Calculated properties

## Sr2Ga3Sn (Fmmm)
r2SCAN meta-GGA results
second-largest principal plasma energy ħω_p as a fraction of the largest: 0.98
flat-surface absorptance averaged over the solar spectrum: 55 %
light transmittance τv of a layer of thickness 200 nm under daylight illumination: 0.00 %
−Re(ε)/Im(ε) at a wavelength of 555 nm: 0.06
reflectance at 555 nm: 53 %
absolute reflectance anisotropy between polarizations at 555 nm: 29 points